Calculated properties

DFT-PBEsol gives Ca2Si2AsP2Cl3 (Cm) (on the lattice of Ca2Si2AsP2Br3) (remark: doubtful: the result may have an error that comes from the set-up or the analysis) a mean radius of the first coordination shell around the chlorine site of 2.788 Å.